Simulation summary

Experimentally, Ir (Fm-3m) has a vacancy formation energy of 1.97 eV.
Task: estimate the PBE result for a neutral lattice vacancy (Va_Ir) in Ir (27 atoms per supercell, pure elements as reference).
Answer: energy of formation 2.1 eV

Q: What does r²SCAN give for a neutral vacant Zn site (Va_Zn) (site 1 of 3) in Zn3Mg3Se5O (R3) (24 atoms per supercell, pure elements as reference) (remark: doubtful: it includes the strain energy of another functional's geometry)?
A: The energy of formation is 3.8 eV.

Task: estimate the PBEsol result for a neutral As-on-Al antisite in CuPt-ordered AlGaAs2 (R3m) (28-atom cell, from the pure elements) (remark: doubtful: it includes the strain energy of another functional's geometry).
Answer: energy of formation 2.2 eV

Q: What does r²SCAN give for a neutral vacant N site (Va_N) (next to 3 Ga and 1 In) in ordered Ga0.5In0.5N (P3m1) (36 atoms per supercell, pure elements as reference)?
A: The energy of formation is 2.9 eV.

Task: estimate the PBE+D3(BJ) result for a neutral Sn-on-Te antisite (Sn_Te) (site 2 of 2) in ordered SnSTe0.5Se0.5 (P3m1) (36 atoms per supercell, pure elements as reference).
Answer: energy of formation -0.3 eV

Task: estimate the PBE result for a neutral Zr-on-Ge antisite (Zr_Ge) (site 1 of 2) in ordered Hf0.5Zr0.5GeO4 (I-4) (24 atoms per supercell, pure elements as reference) (remark: doubtful: it includes the strain energy of another functional's geometry).
Answer: energy of formation -4.8 eV

Q: What does r²SCAN give for a neutral Al vacancy (site 2 of 2) in Sc3InAl2N6 (C2) (36-atom cell, from the pure elements)?
A: The energy of formation is 8.1 eV.

Q: What does PBE+D3(BJ) give for a neutral vacant Al site (Va_Al) (3-fold site) in Al2CS (R3m) (28 atoms per supercell, pure elements as reference) (remark: doubtful: it includes the strain energy of another functional's geometry)?
A: The energy of formation is 5.9 eV.